First-principles data

1. Na3PtSc3O8 (R-3m): r2SCAN meta-GGA mean net atomic charge of Na from Bader analysis 0.87 e, mean net atomic charge of Pt from Bader analysis 1.44 e, mean net atomic charge of Sc from Bader analysis 2.07 e, mean net atomic charge of O from Bader analysis -1.28 e
2. ScNi6Ge6 (P6/mmm): r2SCAN meta-GGA lightness (L*) 76, CIELAB a* -2, CIELAB b* 6, metric chroma C*_ab 6
3. RhNbO4 (Cmmm): r2SCAN meta-GGA lightness (L*) 62, CIELAB a* -2, CIELAB b* 0.00, metric chroma C*_ab 2
4. FeNb2Se4 (C2/m): r2SCAN meta-GGA (remark: With all its spins parallel, the crystal lies 68 meV per spin above this order in r2SCAN, which is far more than in the model. So its spins don't follow the model, and none of these values can be relied on) fastest spin-wave speed 12 km/s
5. CoTa2S5 (Cmcm): r2SCAN+rVV10 Ta quadrupolar coupling constant C_Q (absolute value) 689 MHz, highest nuclear quadrupole resonance frequency of tantalum 139 MHz
6. manganese(III) carbonate (Mn2(CO3)3) (P-1): r2SCAN+U conduction-band effective mass at 3° from [10−1] 0.75 m₀, electron effective mass m* along a direction tilted 18° from the reciprocal axis b* 13 m₀
7. C12H11NO3 (P-1): r2SCAN+rVV10 DOS effective mass m_d* of the conduction band 6.3 m₀, N_C (300 K) 4e+20 cm^-3, spacing of the two lowest CBs 0.09 eV, hole effective mass 5.5 m₀, m_dh* 5.7 m₀, N_V (300 K) 3.4e+20 cm^-3
8. ZrVP (Pnma): r2SCAN meta-GGA V quadrupolar coupling constant C_Q (absolute value) 3.40 MHz, highest nuclear quadrupole resonance frequency of vanadium 0.728 MHz, zz component of the P electric-field-gradient tensor in its principal axis system -1.16 ×10²¹ V/m², EFG asymmetry parameter η at the P site 0.38
9. BaLaCu10 (Pmmm): r2SCAN meta-GGA plasma frequency 4.23 eV, root-mean-square Fermi velocity 4.80 ×10⁵ m/s, product of electrical resistivity ρ and carrier mean free path λ 14.7 ×10⁻¹⁶ Ω m², lowest Drude plasma frequency 3.39 eV, ħω_p (max) 5.44 eV, figure of merit ρλ along the optimal transport axis 9.85 ×10⁻¹⁶ Ω m²
10. FeB2O4 (P-1): r2SCAN+U nearest-neighbour bond length d(B–O) 1.44 angstrom, nearest-neighbour bond length d(Fe–O) 2.10 angstrom
11. RbAgTc2O8 (C2/m): r2SCAN meta-GGA conduction-band effective mass 4.10 m₀
12. Ba2Pd3Zn5 (Ibam): r2SCAN meta-GGA mean net atomic charge of Ba from Bader analysis 1.26 e, mean net atomic charge of Pd from Bader analysis -0.87 e, mean net atomic charge of Zn from Bader analysis 0.02 e
13. CsRb2AsS4 (I-42m): r2SCAN+rVV10 shifted to the HSE06 gap real part of the refractive index at 589 nm with the electric field perpendicular to c 1.92, n_c(589 nm) 1.90
14. Zn2VO4 (Imma): r2SCAN+U conduction-band effective mass 5.60 m₀
15. Ba2MgBiSb (Cmc21): r2SCAN+rVV10 mean net atomic charge of Ba from Bader analysis 1.28 e, mean net atomic charge of Mg from Bader analysis 1.46 e, mean net atomic charge of Bi from Bader analysis -2.01 e, mean net atomic charge of Sb from Bader analysis -2.01 e
16. Hf3AsP2 (P63/mmc): r2SCAN meta-GGA lightness (L*) 77, CIELAB a* 0.00, CIELAB b* 17, metric chroma C*_ab 17
17. BaBi15Ti12O48 (P1): HSE06 hybrid DFT calculated band gap in the presence of spin-orbit coupling 0.83 eV
18. Zr3Ni3PdAs4 (Pm): r2SCAN meta-GGA zirconium 4d density of states at the Fermi energy per eV per zirconium atom 0.28, nickel 3d density of states at the Fermi energy per eV per nickel atom 0.17, palladium 4d density of states at the Fermi energy per eV per palladium atom 0.093, arsenic 4s density of states at the Fermi energy per eV per arsenic atom 0.005, arsenic 4p density of states at the Fermi energy per eV per arsenic atom 0.072
19. LaEuBr4 (C2/c): r2SCAN+rVV10 μ_0M_s 0.44 T, spin polarization P at the Fermi energy 3 %
20. BaGaN (Pmma): r2SCAN+rVV10 elastic stiffness constant C44 15.0 GPa, elastic stiffness constant C55 27.3 GPa, elastic stiffness constant C66 28.9 GPa
21. BaSc2S4 (Cmcm): r2SCAN meta-GGA mean net atomic charge of Ba from Bader analysis 1.47 e, mean net atomic charge of Sc from Bader analysis 1.89 e, mean net atomic charge of S from Bader analysis -1.31 e
22. CsCu3Sc2S5 (Cmcm): r2SCAN meta-GGA mean net atomic charge of Cs from Bader analysis 0.78 e, mean net atomic charge of Cu from Bader analysis 0.49 e, mean net atomic charge of Sc from Bader analysis 1.85 e, mean net atomic charge of S from Bader analysis -1.19 e
23. beta-Y2NCl3: r2SCAN with spin–orbit coupling magnitude of the valence-band spin splitting 0.00 meV, linear-in-k valence-band spin-splitting parameter 0.00 eV Å, spin splitting of the conduction band 0.00 meV, conduction-band spin-splitting coefficient α 0.00 eV Å
24. MgTiI4 (P2/m): r2SCAN+U+rVV10 m_e* along b 3.8 m₀, conduction-band effective mass at 13° from [101] 5.4 m₀, conduction-band effective mass at 13° from [10−1] 6.8 m₀
25. Sr2PoBr2 (P-3m1): r2SCAN+rVV10 Po 6p PDOS per atom integrated over occupied states 5.4, centroid of the occupied Po 6p PDOS (E_VBM = 0) -0.70 eV, Br 4p PDOS per atom integrated over occupied states 5.8, centroid of the occupied Br 4p PDOS (E_VBM = 0) -3.06 eV
26. C13H22N2O (P-1): r2SCAN+rVV10 shifted to the HSE06 gap absorption threshold for vertical transitions at α = 1 μm⁻¹ 6.10 eV, calculated optical absorption onset relative to E_g 0.04 eV, absorption threshold for vertical transitions at α = 10 μm⁻¹ 6.90 eV, direct absorption coefficient at 589 nm 0.00 per μm, ideal solar conversion efficiency of a 0.5 micron thick PV cell without phonon-assisted absorption 0.0 %
27. ruthenium tetrabromide (RuBr4) (Cmmm): r2SCAN+rVV10 shifted to the HSE06 gap calculated optical absorption onset relative to E_g 0.11 eV, absorption threshold for vertical transitions at α = 10 μm⁻¹ 1.70 eV, direct absorption coefficient at 589 nm 38 per μm, ideal solar conversion efficiency of a 0.5 micron thick PV cell without phonon-assisted absorption 28.0 %
28. RaVSe3 (Cmc21): r2SCAN with spin–orbit coupling V orbital magnetic moment (spin quantization axis along c) -0.019 Bohr magnetons, V orbital moment for magnetization along the a axis -0.008 Bohr magnetons
29. K2SrCdSb2 (Pmc21): r2SCAN+rVV10 mean net atomic charge of K from Bader analysis 0.72 e, mean net atomic charge of Sr from Bader analysis 1.40 e, mean net atomic charge of Cd from Bader analysis 0.13 e, mean net atomic charge of Sb from Bader analysis -1.49 e
30. Na2RaP2 (I4/mmm): r2SCAN+rVV10 in-plane (ab) hole effective mass 0.47 m₀, m*_h,∥c 2.0 m₀
31. ScMgAl4 (F-43m): r2SCAN meta-GGA average QTAIM atomic volume of Sc 13.1 Å3, average QTAIM atomic volume of Mg 6.8 Å3, average QTAIM atomic volume of Al 22.3 Å3
32. BaMg3 (Cmcm): r2SCAN meta-GGA zz component of the Ba electric-field-gradient tensor in its principal axis system -5.35 ×10²¹ V/m², EFG asymmetry parameter η at the Ba site 0.22, Ba quadrupolar coupling constant C_Q (absolute value) 30.5 MHz, highest nuclear quadrupole resonance frequency of barium 15.4 MHz